(121) BiRbCs2Te3 surface [Pnma] by r2SCAN+rVV10 => surface energy 0.25 J/m²
MoScC2 [P6_3/mmc] by r2SCAN meta-GGA => logarithmic mean energy of the phonons that couple in r2SCAN 21.9 meV, London penetration depth without defects in r2SCAN 86 nm, coherence length without defects in r2SCAN 2 nm, spread of the superconducting gap over the Fermi surface in r2SCAN 24 %, product of λ and the phonons' mean square energy in r2SCAN 3081 meV², depairing current density without defects 869 MA/cm²
Pd2Ba2CsSi15 [I-4m2] by r2SCAN meta-GGA => density 4.03 g/cm³, energy above competing phases 74 meV/atom, cohesive energy 4.36 eV/atom, states at Fermi level 0.35 per eV per atom
Zn2HgTe3 [Imm2], wavelength: 670, thickness: 2500, diameter: 30, bias: 5, gap: HSE06, bands: semilocal by AMSET (on r2SCAN's bands) => mobility of electrons in the photodiode 1000.3 cm²/(V s), mobility of holes in the photodiode 55.9 cm²/(V s)
CdPbF6 [R-3] by r2SCAN meta-GGA => electronic permittivity by r2SCAN 2.52
Al10Ga4ZnZr [P4/mmm] by r2SCAN meta-GGA => formation energy -0.08 eV per atom
TiVMoB6 [P6mm] by r2SCAN meta-GGA => formation energy -0.73 eV per atom
TaBi7H2 [C2/m] by r2SCAN meta-GGA => formation energy -0.01 eV per atom